{"compound": "tungsten disulfide", "system": "sheet, uniaxial Δa/a0 = +1%, with a the shortest lattice vector", "method": "Stillinger-Weber (force field)", "strain-induced change in total energy [meV/atom]": 1.069, "uniaxial stress (tension positive) [N/m]": 1.203}
{"compound": "RuNiGeSi", "space_group": "Pmn21", "system": "-2% uniaxial strain along [100]", "method": "DFT-r2SCAN", "strain-induced change in total energy [meV/atom]": 3.636, "uniaxial stress σ (positive in tension) [GPa]": -4.293}
{"compound": "WSeTe", "system": "sheet, both in-plane lattice constants changed by +3%", "method": "MS2", "strain-induced change in total energy [meV/atom]": 22.93, "average in-plane stress σ2D (+ tensile, − compressive) [N/m]": 3.543}
{"compound": "silica", "space_group": "I41/amd, tetragonal", "system": "uniaxially strained by -1.6% along [100]", "method": "DFT-PBEsol", "strain-induced change in total energy [meV/atom]": 3.137, "uniaxial stress σ (positive in tension) [GPa]": -7.245}
{"compound": "Ag2ZnC4N4S4", "space_group": "C2/c, monoclinic", "system": "uniaxially strained by +1.5% along [100]", "method": "DFT-PBEsol", "strain-induced change in total energy [meV/atom]": 0.365, "uniaxial stress σ (positive in tension) [GPa]": 0.429}
{"compound": "SrCaSTe", "space_group": "R3m", "system": "+2% uniaxial strain along [0001]", "method": "rVV10", "strain-induced change in total energy [meV/atom]": 2.121, "uniaxial stress σ (positive in tension) [GPa]": 1.173}
{"compound": "InGaAl2O6", "space_group": "R3, rhombohedral", "system": "biaxially strained by -1.6% in the (0001) plane", "method": "PET-OMat-S (machine-learned potential)", "strain-induced change in total energy [meV/atom]": 7.358, "average of the two in-plane principal stresses (tension taken as positive) [GPa]": -7.361}
{"compound": "WTe2", "system": "sheet, +1% biaxial strain in its plane", "method": "MACE-MPA-0 (machine-learned potential)", "strain-induced change in total energy [meV/atom]": 3.222, "average in-plane stress σ2D (+ tensile, − compressive) [N/m]": 1.400}
{"compound": "D019 trititanium aluminide", "system": "biaxially strained by -0.75% in the (0001) plane", "method": "DFT-PBE", "strain-induced change in total energy [meV/atom]": 1.900, "average of the two in-plane principal stresses (tension taken as positive) [GPa]": -1.723}
{"compound": "PZT 50/50", "space_group": "P4mm, tetragonal", "system": "biaxially strained by -1.2% in the (100) plane", "method": "DFT-PBE", "strain-induced change in total energy [meV/atom]": 2.060, "average of the two in-plane principal stresses (tension taken as positive) [GPa]": -1.705}
{"compound": "zirconia", "space_group": "P42/nmc, tetragonal", "system": "under biaxial strain of +2% in the (001) plane, other dimensions fixed", "method": "rigid-ion Morse (force field)", "remark": "doubtful", "strain-induced change in total energy [meV/atom]": 20.53, "average of the two in-plane principal stresses (tension taken as positive) [GPa]": 14.24}
{"compound": "Ba2TiSnO6", "space_group": "Amm2, orthorhombic", "system": "uniaxially strained by +2.4% along [001]", "method": "rigid-ion Morse (force field)", "remark": "doubtful", "strain-induced change in total energy [meV/atom]": 5.396, "uniaxial stress σ (positive in tension) [GPa]": 5.303}
{"compound": "B1 barium selenide", "system": "biaxially strained by -0.75% in the (001) plane", "method": "PBE+D3(BJ)", "strain-induced change in total energy [meV/atom]": 1.309, "average of the two in-plane principal stresses (tension taken as positive) [GPa]": -0.799}
{"compound": "GaAl3As4", "space_group": "Amm2, orthorhombic", "system": "uniaxially strained by +1.5% along [100]", "method": "DFT-PBEsol", "strain-induced change in total energy [meV/atom]": 1.650, "uniaxial stress σ (positive in tension) [GPa]": 1.547}
{"compound": "Al2GaBAs4", "space_group": "P-42m, tetragonal", "system": "biaxially strained by -1.2% in the (001) plane", "method": "MACE-MPA-0 (machine-learned potential)", "strain-induced change in total energy [meV/atom]": 2.006, "average of the two in-plane principal stresses (tension taken as positive) [GPa]": -1.284}
{"compound": "HfTiS2Se2", "system": "sheet, uniaxial Δa/a0 = +0.5%, with a the shortest lattice vector", "method": "PET-OMAD-S (machine-learned potential)", "strain-induced change in total energy [meV/atom]": 0.195, "uniaxial stress (tension positive) [N/m]": 0.331}